Calculated properties

r²SCAN predicts that CoTaSe5 [Cmcm] (remark: doubtful: it includes the strain energy of another functional's geometry) has an E_form of -0.51 eV atom⁻¹.
r²SCAN predicts that BiNa2Cs [R-3m] has an E_form of -0.50 eV atom⁻¹.